[BEEF-vdW] Co11Pd3Ni2 (Pm), neutral Ni vacancy defect (Vac_Ni) (next to 10 Co, 1 Ni and 1 Pd), 32-atom supercell, referenced to the pure elements (remark: doubtful: it includes the strain energy of another functional's geometry): ΔE_f = 1.6 eV
[r2SCAN+SOC] ZrRh3Zn2 (P-3m1), Hf substitutional on Zr (Hf_Zr), 1 of 6 replaced: density of states within about 0.4 eV of the Fermi energy = 0.350 states/eV per atom
[PBEsol] Ba3FeN3 (P6_3/m), O substitutional on N (O_N), 1 of 12 replaced: density of states within about 0.4 eV of the Fermi energy = 0.408 states/eV per atom, spin polarization P close to the Fermi level = 2.48 %, M_tot per cell = 0.820 Bohr magnetons, maximum site-projected spin moment = 1.328 Bohr magnetons
[HSE06] BaSr3O8 (Immm): volume per atom = 15 A^3/atom
[r2SCAN] SrRh2Ga2 (Fddd), (010) surface, 7.8 Å film: average distance from each atom to its closest neighbor = 2.581 Å, distance between the top and bottom atomic planes of the slab = 6.462 Å, shortest interatomic distance = 2.403 Å
[r2SCAN+D3(BJ)] TaMoS3Te (P2/m): density of states within about 0.4 eV of the Fermi energy = 0.449 states/eV per atom
[rev-vdW-DF2] TiTaSi, (100) surface slab, thickness t ≈ 11 Å (ordered-cell indices), Hf substitution at the outermost Ti sites: workfunction = 4.3 eV
[HSE06] Cu2GeSTeSe (P1): density of states within about 0.4 eV of the Fermi energy = 0.157 states/eV per atom
[PBEsol] In3Ga5P8 (Pmm2), neutral P vacancy defect (Vac_P) (site 4 of 6), 32-atom supercell, referenced to the pure elements: ΔE_f = 3.2 eV
[optB86b-vdW] BaSrAg8Zn2 (P-6m2) (remark: doubtful: it includes the strain energy of another functional's geometry): formation energy = -0.2 eV/atom
[PBEsol] YHfIr2 (P4/mmm): elastic-constant Debye temperature T_D = 249.8 K
[HSE06] Mg2Ag2In, (100) surface slab, thickness t ≈ 8 Å (ordered-cell indices), Hg substitution at the outermost Ag sites: workfunction = 4.0 eV
[optB88-vdW] Nb2VSi2 (P4/mbm), neutral Si vacancy defect (Va_Si), 30-atom supercell, referenced to the pure elements (remark: doubtful: it includes the strain energy of another functional's geometry): ΔE_f = 2.1 eV
[r2SCAN+D4] Rb2CdZn2S4 (C2/m): volume per atom = 24 A^3/atom
[LDA] Ni8Sn2Sb (Immm): density of states within about 0.4 eV of the Fermi energy = 0.775 states/eV per atom
[PBEsol] MgZn2SSe2 (Cm): volume per atom = 22 A^3/atom
[PBEsol] Er2Si2O7 (C2/m), (110) surface, 5.3 Å film: average distance from each atom to its closest neighbor = 1.730 Å, distance between the top and bottom atomic planes of the slab = 4.135 Å, shortest interatomic distance = 1.623 Å
[BEEF-vdW] NiAu3 (C2/m), Pd substituting for Ni, 1 in 8: density of states within about 0.4 eV of the Fermi energy = 0.664 states/eV per atom
[HSE06] InGeTe3(100) (P2_1/m), film thickness 11.1 Å (remark: doubtful: it includes the strain energy of another functional's geometry): surface energy per unit area = 0.0 J/m²
[optB86b-vdW] Mo5Cr4 (I4/mmm): density of states within about 0.4 eV of the Fermi energy = 0.829 states/eV per atom
[PBEsol] Au2Cu (I4/mmm), Ga substitutional on Au (Ga_Au), 1 of 18 replaced: density of states within about 0.4 eV of the Fermi energy = 0.301 states/eV per atom
[HISS] Ca2Ti3O8 (C2/m), (110) surface, 5.2 Å film: calculated E_g^dir = 5.407 eV
[PBEsol] YbCuSb2(101) (P4/nmm), film thickness 11.7 Å: density of states within about 0.2 eV of the Fermi energy = 1.367 states/eV per atom
[SOGGA11] LaMnF5 (C2/c) (remark: not the ground state): maximum site-projected spin moment = 4.653 Bohr magnetons